Calculated properties

trigonal Ga2AlAsSb2(11-20) (P3m1), film thickness 4.3 Å
functional: revPBE
VBM depth below vacuum: 4.9 eV